With r²SCAN molecular dynamics, we obtain for the recoil ejection of HfCl4 from the surface of rearranged form of bare monoclinic HfO2(001), then modified (O replaced by 2 Cl: 5.7 per nm²) (kick along the outward normal to the group HfCl4 as a whole with ligands that it shared with its neighbours, which has 1 Hf-O and 2 Cl-Hf bonds to the surface and whose Hf lies 1.98 Å below the highest atom, 1.06 nm² cell at 0 K, one trajectory after a recoil of 3.703 eV) (remark: may be off, as the trajectory didn't conserve energy well) a greatest force pulling the HfCl4 back of 2.81 eV/Å, a rise of the HfCl4 at the greatest force of 0.45 Å, an angle of its flight from the normal (as the HfCl4 comes clear) of 28 degrees, a kinetic energy of its lateral motion (as the HfCl4 comes clear) of 0.13 eV, a kinetic energy of its rotation and vibration (as the HfCl4 comes clear) of 0.08 eV and a kinetic energy of the slab (as the HfCl4 comes clear) of 0.53 eV.